Calculations on the Ru(10-11) surface covered with Me-amd ligands (0.93 nm² cell, Me-amd: N,N'-dimethylacetamidinate) with optB88-vdW//rev-vdW-DF2 (remark: not checked against measurements) yield an average formation energy ΔE_form per adsorbed species at 1.1 adsorbates/nm², with gaseous CH₄, NH₃ and H₂ as references of 1.98 eV, an average formation energy ΔE_form per adsorbed species at 2.2 adsorbates/nm², with gaseous CH₄, NH₃ and H₂ as references of 2.12 eV and an average formation energy ΔE_form per adsorbed species at 3.2 adsorbates/nm², with gaseous CH₄, NH₃ and H₂ as references of 2.43 eV.

With optB88-vdW//rev-vdW-DF2, we obtain for CH₃O adlayer on Si-terminated Mo₃Si(110) (1.35 nm² of surface per periodic cell) (remark: not checked against measurements; the surface itself rearranges) an average formation energy ΔE_form per adsorbed species at 11.8 adsorbates/nm², with gaseous CH₄, H₂O and H₂ as references of 0.63 eV.

Calculations on the molybdenum (321) surface with adsorbed (CH₃)₃CN (1.11 nm² of surface per periodic cell) with optB88-vdW//rev-vdW-DF2 (remark: not checked against measurements) yield an average formation energy ΔE_form per adsorbed species at 0.9 adsorbates/nm², with gaseous CH₄, NH₃ and H₂ as references of 0.74 eV, an average formation energy ΔE_form per adsorbed species at 1.8 adsorbates/nm², with gaseous CH₄, NH₃ and H₂ as references of 0.71 eV, an average formation energy ΔE_form per adsorbed species at 2.7 adsorbates/nm², with gaseous CH₄, NH₃ and H₂ as references of 0.73 eV, an average formation energy ΔE_form per adsorbed species at 3.6 adsorbates/nm², with gaseous CH₄, NH₃ and H₂ as references of 0.84 eV and an average formation energy ΔE_form per adsorbed species at 4.5 adsorbates/nm², with gaseous CH₄, NH₃ and H₂ as references of 1.42 eV.

With rev-vdW-DF2, we obtain for CH overlayer on RhAl(110) with both Al and Rh exposed (1.01 nm² of surface per periodic cell) (remark: not checked against measurements) an integral formation energy per adsorbate at 1.0 nm⁻², CH₄(g)/H₂(g) references of 1.77 eV, an integral formation energy per adsorbate at 4.0 nm⁻², CH₄(g)/H₂(g) references of 1.81 eV, an integral formation energy per adsorbate at 5.9 nm⁻², CH₄(g)/H₂(g) references of 2.00 eV, an integral formation energy per adsorbate at 7.9 nm⁻², CH₄(g)/H₂(g) references of 2.05 eV and an integral formation energy per adsorbate at 9.9 nm⁻², CH₄(g)/H₂(g) references of 2.13 eV.

With r²SCAN+rVV10//rev-vdW-DF2, we obtain for F adlayer on the mixed Co/Si-terminated CoSi(100) surface (1.17 nm² of surface per periodic cell) (remark: not checked against measurements; the slab's lower magnetic state isn't used) a ΔE_f per adsorbate at 0.9 nm^-2 vs. F₂(g), mean of -4.08 eV, a ΔE_f per adsorbate at 2.6 nm^-2 vs. F₂(g), mean of -4.07 eV and a ΔE_f per adsorbate at 5.1 nm^-2 vs. F₂(g), mean of -4.00 eV.

Calculations on an adlayer of Cp on Si-terminated HfSi(210) (axes b < c < a) (2.14 nm² of surface per periodic cell) with RPBE//rev-vdW-DF2 (remark: not checked against measurements; a forced packing, past saturation) yield an integral formation energy per adsorbate at 4.7 nm⁻², CH₄(g)/H₂(g) references of 7.36 eV.

With RPBE//rev-vdW-DF2, we obtain for an adlayer of CN on Rh(111) (1.01 nm² cell) an average formation energy ΔE_form per adsorbed species at 1.0 adsorbates/nm², with gaseous CH₄, NH₃ and H₂ as references of 2.83 eV, an average formation energy ΔE_form per adsorbed species at 2.0 adsorbates/nm², with gaseous CH₄, NH₃ and H₂ as references of 2.86 eV, an average formation energy ΔE_form per adsorbed species at 4.0 adsorbates/nm², with gaseous CH₄, NH₃ and H₂ as references of 2.90 eV, an average formation energy ΔE_form per adsorbed species at 6.0 adsorbates/nm², with gaseous CH₄, NH₃ and H₂ as references of 3.03 eV, an average formation energy ΔE_form per adsorbed species at 7.0 adsorbates/nm², with gaseous CH₄, NH₃ and H₂ as references of 3.09 eV and an average formation energy ΔE_form per adsorbed species at 7.9 adsorbates/nm², with gaseous CH₄, NH₃ and H₂ as references of 3.22 eV.

With optB88-vdW//rev-vdW-DF2, we obtain for the cobalt (0001) surface with adsorbed SiCl (0.85 nm² of surface per periodic cell) (remark: not checked against measurements; at best metastable in rev-vdW-DF2; a forced packing, past saturation) an average formation energy ΔE_form per adsorbed species at 11.8 adsorbates/nm², with gaseous SiH₄, HCl and H₂ as references of -1.29 eV and an average formation energy ΔE_form per adsorbed species at 12.9 adsorbates/nm², with gaseous SiH₄, HCl and H₂ as references of -0.86 eV.

With r²SCAN+rVV10//rev-vdW-DF2, we obtain for a CHC adsorbate layer on the Al-terminated (110) surface of γ-TiAl (1.37 nm² of surface per periodic cell) (remark: not checked against measurements; the surface itself rearranges; at best metastable in rev-vdW-DF2; the slab's lower magnetic state isn't used) an integral formation energy per adsorbate at 11.7 nm⁻², CH₄(g)/H₂(g) references of 3.42 eV.

With r²SCAN+rVV10//rev-vdW-DF2, we obtain for NH₂ overlayer on IrAl(110) with both Al and Ir exposed (1.02 nm² of surface per periodic cell) (remark: not checked against measurements; the surface itself rearranges) an integral formation energy per adsorbate at 11.7 nm⁻², NH₃(g)/H₂(g) references of -0.18 eV, an integral formation energy per adsorbate at 13.7 nm⁻², NH₃(g)/H₂(g) references of -0.01 eV and an integral formation energy per adsorbate at 15.6 nm⁻², NH₃(g)/H₂(g) references of 0.11 eV.

Calculations on an adlayer of atomic Si on Si-terminated ZrSi2(021) (axes c < a < b) (0.92 nm² of surface per periodic cell) with r²SCAN+rVV10//rev-vdW-DF2 (remark: not checked against measurements) yield an integral formation energy per adsorbate at 1.1 nm⁻², SiH₄(g)/H₂(g) references of -0.41 eV, an integral formation energy per adsorbate at 6.6 nm⁻², SiH₄(g)/H₂(g) references of -0.35 eV, an integral formation energy per adsorbate at 10.9 nm⁻², SiH₄(g)/H₂(g) references of -0.18 eV, an integral formation energy per adsorbate at 15.3 nm⁻², SiH₄(g)/H₂(g) references of -0.12 eV, an integral formation energy per adsorbate at 16.4 nm⁻², SiH₄(g)/H₂(g) references of -0.13 eV and an integral formation energy per adsorbate at 17.5 nm⁻², SiH₄(g)/H₂(g) references of 0.02 eV.

Calculations on a cyclopentadienyl (Cp) adlayer on Ir(211) (1.82 nm² of surface per periodic cell) with optB88-vdW//rev-vdW-DF2 (remark: not checked against measurements) yield an integral formation energy per adsorbate at 3.8 nm⁻², CH₄(g)/H₂(g) references of 4.45 eV.

Calculations on N adlayer on the mixed Al/Ni-terminated NiAl(110) surface (0.94 nm² of surface per periodic cell) with RPBE//rev-vdW-DF2 (remark: not checked against measurements; the surface itself rearranges; at best metastable in rev-vdW-DF2; may be far too high, as forms that rebuild the surface were set aside) yield a ΔE_f per adsorbate at 14.9 nm^-2 vs. N₂(g), mean of 0.64 eV.

With rev-vdW-DF2, we obtain for CH₃C adlayer on Si-terminated Mo₅Si₃(110) (1.01 nm² of surface per periodic cell) (remark: not checked against measurements) an integral formation energy per adsorbate at 1.0 nm⁻², CH₄(g)/H₂(g) references of 1.36 eV, an integral formation energy per adsorbate at 3.0 nm⁻², CH₄(g)/H₂(g) references of 1.33 eV, an integral formation energy per adsorbate at 4.0 nm⁻², CH₄(g)/H₂(g) references of 1.44 eV, an integral formation energy per adsorbate at 6.0 nm⁻², CH₄(g)/H₂(g) references of 1.55 eV, an integral formation energy per adsorbate at 7.0 nm⁻², CH₄(g)/H₂(g) references of 1.67 eV and an integral formation energy per adsorbate at 8.0 nm⁻², CH₄(g)/H₂(g) references of 1.78 eV.

With r²SCAN+rVV10//rev-vdW-DF2, we obtain for an adlayer of SiF on Si/Ti-terminated C54-TiSi2(131) (axes a < b < c) (1.11 nm² cell) (remark: not checked against measurements) an average formation energy ΔE_form per adsorbed species at 14.5 adsorbates/nm², with gaseous HF, SiH₄ and H₂ as references of -1.20 eV and an average formation energy ΔE_form per adsorbed species at 16.3 adsorbates/nm², with gaseous HF, SiH₄ and H₂ as references of -0.95 eV.

Calculations on an adlayer of CN on Hf/N-terminated HfN(100) (1.03 nm² cell) with RPBE//rev-vdW-DF2 (remark: not checked against measurements; the surface itself rearranges) yield an average formation energy ΔE_form per adsorbed species at 7.8 adsorbates/nm², with gaseous CH₄, NH₃ and H₂ as references of 2.41 eV.

With r²SCAN+rVV10//rev-vdW-DF2, we obtain for the copper (111) surface with adsorbed SiH (0.9 nm² of surface per periodic cell) (remark: at best metastable in rev-vdW-DF2) an integral formation energy per adsorbate at 14.4 nm⁻², SiH₄(g)/H₂(g) references of -0.23 eV.

With optB88-vdW//rev-vdW-DF2, we obtain for the tungsten (110) surface with adsorbed N(CH₃)₂ (1.14 nm² of surface per periodic cell) (remark: a forced packing, past saturation) an average formation energy ΔE_form per adsorbed species at 6.1 adsorbates/nm², with gaseous CH₄, NH₃ and H₂ as references of 1.27 eV and an average formation energy ΔE_form per adsorbed species at 7.0 adsorbates/nm², with gaseous CH₄, NH₃ and H₂ as references of 1.92 eV.

With RPBE//rev-vdW-DF2, we obtain for H adlayer on the mixed Ni/Si-terminated NiSi(111) surface (1.16 nm² of surface per periodic cell) (remark: not checked against measurements) a ΔE_f per adsorbate at 18.1 nm^-2 vs. H₂(g), mean of 0.09 eV.

With optB88-vdW//rev-vdW-DF2, we obtain for RuAl(100)-Al surface carrying an atomic P adlayer (1.07 nm² of surface per periodic cell) (remark: not checked against measurements) an integral formation energy per adsorbate at 16.7 nm⁻², PH₃(g)/H₂(g) references of -0.29 eV and an integral formation energy per adsorbate at 22.3 nm⁻², PH₃(g)/H₂(g) references of 0.17 eV.

Calculations on an adlayer of atomic Si on Si-terminated MnP-type RhSi(011) (axes b < a < c) (1.58 nm² of surface per periodic cell) with r²SCAN+rVV10//rev-vdW-DF2 (remark: not checked against measurements) yield an integral formation energy per adsorbate at 16.4 nm⁻², SiH₄(g)/H₂(g) references of -0.20 eV and an integral formation energy per adsorbate at 17.7 nm⁻², SiH₄(g)/H₂(g) references of -0.14 eV.

With optB88-vdW//rev-vdW-DF2, we obtain for an adlayer of PtCp on Si-terminated PtSi(011) (axes b < a < c) (1.58 nm² of surface per periodic cell) (remark: not checked against measurements) an adlayer formation energy per adsorbate at 0.6/nm², with bulk Pt, gaseous CH₄ and gaseous H₂ as reference states of 5.12 eV, an adlayer formation energy per adsorbate at 1.9/nm², with bulk Pt, gaseous CH₄ and gaseous H₂ as reference states of 4.95 eV, an adlayer formation energy per adsorbate at 2.5/nm², with bulk Pt, gaseous CH₄ and gaseous H₂ as reference states of 5.02 eV, an adlayer formation energy per adsorbate at 3.2/nm², with bulk Pt, gaseous CH₄ and gaseous H₂ as reference states of 5.06 eV and an adlayer formation energy per adsorbate at 5.1/nm², with bulk Pt, gaseous CH₄ and gaseous H₂ as reference states of 5.49 eV.

With r²SCAN+rVV10//rev-vdW-DF2, we obtain for an adlayer of NiCp on Ni-terminated δ-Ni2Si(100) (axes b < a < c) (1.57 nm² of surface per periodic cell) (remark: not checked against measurements; lies above a mixture of thinner and denser layers in rev-vdW-DF2) an adlayer formation energy per adsorbate at 1.9/nm², with bulk Ni, gaseous CH₄ and gaseous H₂ as reference states of 5.04 eV and an adlayer formation energy per adsorbate at 5.1/nm², with bulk Ni, gaseous CH₄ and gaseous H₂ as reference states of 6.32 eV.

Calculations on Al₃Ta(110)-Al surface carrying an atomic F adlayer (1.4 nm² of surface per periodic cell) with RPBE//rev-vdW-DF2 (remark: not checked against measurements; the surface itself rearranges; lies above a mixture of thinner and denser layers in rev-vdW-DF2; may be far too high, as forms that rebuild the surface were set aside) yield a ΔE_f per adsorbate at 12.9 nm^-2 vs. F₂(g), mean of -3.98 eV.